{"formula": "TaNbO5", "sg": "P2/m", "case": "neutral tantalum-on-niobium antisite defect, 28 atoms per supercell, pure elements as reference", "xc": "DFT (LDA)", "remark": "doubtful: it includes the strain energy of another functional's geometry", "E_form [eV]": -1.19}
{"formula": "Pb7SeTe6", "sg": "I4/mmm", "case": "neutral lead vacancy (site 3 of 4), 28 atoms per supercell, pure elements as reference", "xc": "DFT-PBEsol", "E_form [eV]": 1.82}
{"formula": "TiTaNb2C3", "sg": "R3m", "case": "neutral carbon vacancy (site 3 of 3), 28 atoms per supercell, pure elements as reference", "xc": "DFT-PBEsol", "E_form [eV]": 0.56}
{"formula": "ScCu5Ga7", "sg": "C2", "case": "neutral gallium vacancy (next to 6 Cu, 7 Ga and 1 Sc), 26 atoms per supercell, pure elements as reference", "xc": "r2SCAN+D3(BJ)-ATM", "remark": "doubtful: it includes the strain energy of another functional's geometry", "E_form [eV]": 1.35}
{"formula": "anti-PbCl2-type dicesium sulfide", "case": "neutral cesium vacancy (4-fold site), cesium-rich, 48 atoms/cell", "xc": "optB88-vdW", "remark": "doubtful: it includes the strain energy of another functional's geometry", "E_form [eV]": 2.47}
{"formula": "TaTe3", "sg": "P21/m", "case": "neutral tantalum vacancy (site 1 of 2), tantalum-rich, 32 atoms/cell", "xc": "HSE06+D3(BJ)", "remark": "doubtful: it includes the strain energy of another functional's geometry", "E_form [eV]": 3.35}
{"formula": "Ti2Ir2In", "sg": "P4/mbm", "case": "neutral indium-on-titanium antisite defect, 30 atoms per supercell, pure elements as reference", "xc": "TM", "remark": "doubtful: it includes the strain energy of another functional's geometry", "E_form [eV]": 1.54}
{"formula": "Au2Cu2Sn3Bi", "sg": "P3m1", "case": "neutral copper-on-gold antisite defect (next to 3 Bi, 2 Cu and 3 Sn), 32 atoms per supercell, pure elements as reference", "xc": "DFT-HSE06", "remark": "doubtful: it includes the strain energy of another functional's geometry", "E_form [eV]": 0.29}
{"formula": "ZrTiMoPd", "sg": "F-43m", "case": "neutral Ti vacancy, 32-atom cell, from the pure elements", "xc": "TM", "remark": "doubtful: it includes the strain energy of another functional's geometry", "E_form [eV]": 4.03}
{"formula": "BaBiSe3", "sg": "P-1", "case": "neutral barium self-interstitial, 30 atoms per supercell, pure elements as reference", "xc": "SCAN+rVV10", "remark": "doubtful: it includes the strain energy of another functional's geometry", "E_form [eV]": -1.64}
{"formula": "HgZn4S5", "sg": "I-4", "case": "neutral zinc self-interstitial, 40 atoms per supercell, pure elements as reference", "xc": "PET-OMat-S+D3(BJ) (machine-learned potential)", "E_form [eV]": 2.30}
{"formula": "InGaP2", "sg": "R3m", "case": "neutral phosphorus vacancy (site 7 of 8), 48 atoms per supercell, pure elements as reference", "xc": "DFT-HSE06", "remark": "doubtful: it includes the strain energy of another functional's geometry", "E_form [eV]": 3.58}
{"formula": "RbBeCl3", "sg": "C2/m", "case": "neutral interstitial hydrogen, 30 atoms per supercell, pure elements as reference", "xc": "DFT-PBEsol", "E_form [eV]": 2.41}
{"formula": "Sc2MnNiO6", "sg": "P21/c", "case": "neutral oxygen vacancy (site 2 of 3), 40 atoms per supercell, pure elements as reference", "xc": "DFT-HSE06", "remark": "not the ground state; doubtful: it includes the strain energy of another functional's geometry", "E_form [eV]": 3.70}
{"formula": "LaIr2Ge2", "sg": "P4/nmm", "case": "neutral germanium vacancy (4-fold site), 30 atoms per supercell, pure elements as reference", "xc": "DFT-HSE06", "remark": "doubtful: it includes the strain energy of another functional's geometry", "E_form [eV]": 2.39}
{"formula": "Al5NP4", "sg": "I-4", "case": "neutral Al vacancy (next to 1 N), 30-atom cell, from the pure elements", "xc": "LAK", "remark": "doubtful: it includes the strain energy of another functional's geometry", "E_form [eV]": 5.25}
{"formula": "Mg3Y3IrCuZn", "sg": "P3", "case": "neutral iridium-on-magnesium antisite defect, 27 atoms per supercell, pure elements as reference", "xc": "r2SCAN+SOC", "remark": "doubtful: it includes the strain energy of another functional's geometry", "E_form [eV]": -0.34}
{"formula": "Ca2Ag4Zn3Al", "sg": "P-4m2", "case": "neutral zinc vacancy (5-fold site), 30 atoms per supercell, pure elements as reference", "xc": "r2SCAN+SOC", "remark": "doubtful: it includes the strain energy of another functional's geometry", "E_form [eV]": 0.81}
{"formula": "MgTi2Pd9", "sg": "P4/mmm", "case": "neutral titanium vacancy, 48 atoms per supercell, pure elements as reference", "xc": "DFT-PBEsol", "E_form [eV]": 4.35}
{"formula": "CaCu3Sn4O12", "sg": "Im-3", "case": "neutral copper vacancy, 40 atoms per supercell, pure elements as reference", "xc": "DFT-r2SCAN", "E_form [eV]": 3.69}
{"formula": "HfZrSSe3", "sg": "P2/m", "case": "neutral Zr vacancy (next to 2 S and 4 Se), 24-atom cell, from the pure elements", "xc": "rVV10", "E_form [eV]": 6.82}
{"formula": "Mg14NiSn", "sg": "Amm2", "case": "neutral magnesium vacancy (site 2 of 7), 32 atoms per supercell, pure elements as reference", "xc": "r2SCAN+rVV10", "E_form [eV]": 0.90}
{"formula": "Mg2Pd5Au5", "sg": "C2/m", "case": "neutral palladium-on-magnesium antisite defect, 36 atoms per supercell, pure elements as reference", "xc": "DFT-PBEsol", "E_form [eV]": 1.72}
{"formula": "Cd5ZnSe5Te", "sg": "P3", "case": "neutral cadmium vacancy (site 1 of 3), 36 atoms per supercell, pure elements as reference", "xc": "DFT-HSE06", "remark": "doubtful: it includes the strain energy of another functional's geometry", "E_form [eV]": 4.07}
{"formula": "Na2BaSiSe4", "sg": "I-42m", "case": "neutral selenium-on-sodium antisite defect, 32 atoms per supercell, pure elements as reference", "xc": "PET-OMat-S (machine-learned potential)", "E_form [eV]": 3.07}
{"formula": "Y3Ir2Pd", "sg": "Cmmm", "case": "neutral palladium-on-iridium antisite defect, 24 atoms per supercell, pure elements as reference", "xc": "MACE-MPA-0 (machine-learned potential)", "E_form [eV]": -0.26}
{"formula": "Ge6SiC", "sg": "P1", "case": "neutral germanium vacancy (site 6 of 6), 32 atoms per supercell, pure elements as reference", "xc": "AM05", "remark": "doubtful: it includes the strain energy of another functional's geometry", "E_form [eV]": 0.81}
{"formula": "Sc4GeAsTe2", "sg": "P2/m", "case": "neutral germanium-on-scandium antisite defect (next to 1 As, 2 Ge and 3 Te), 32 atoms per supercell, pure elements as reference", "xc": "DFT (LDA)", "remark": "doubtful: it includes the strain energy of another functional's geometry", "E_form [eV]": 2.66}
{"formula": "Pb7Bi4Se13", "sg": "P-1", "case": "neutral Se-on-Bi antisite (site 1 of 2), 48-atom cell, from the pure elements", "xc": "DFT-PBEsol", "E_form [eV]": 1.73}
{"formula": "ScTiMn4", "sg": "F-43m", "case": "neutral titanium-on-scandium antisite defect, 24 atoms per supercell, pure elements as reference", "xc": "AM05", "remark": "doubtful: it includes the strain energy of another functional's geometry", "E_form [eV]": -0.25}
{"formula": "TaNb2MoCo8", "sg": "Cm", "case": "neutral cobalt vacancy (site 3 of 4), 36 atoms per supercell, pure elements as reference", "xc": "DFT-HSE06", "remark": "doubtful: it includes the strain energy of another functional's geometry", "E_form [eV]": 1.35}
{"formula": "CaLa3Pt8", "sg": "R3m", "case": "neutral lanthanum-on-platinum antisite defect (site 4 of 4), 48 atoms per supercell, pure elements as reference", "xc": "rev-vdW-DF2", "remark": "doubtful: it includes the strain energy of another functional's geometry", "E_form [eV]": 3.00}